First-principles data

r²SCAN run on Sn incorporated in Si(001) at ε = +2% under H exposure with Δμ(H) = −0.48 eV finished: surface energy = 0.812 J/m², clearing potential = -1.07 eV, mean surface stress = 0.442 N/m, distance to a phase boundary = 0.28 eV